compound, system, theory, remark, stable charge state at the VBM of amorphous In2O3 [e], thermodynamically stable charge state for EF at the a-In2O3 CBM [e]
substitutional Si on an In site near the amorphous HfO2/amorphous In2O3 interface, 3.1 Å into the a-In2O3 from interface 1, HISS, one site in one model; shallow levels aren't counted; includes a wider rearrangement of the stack, 3, 1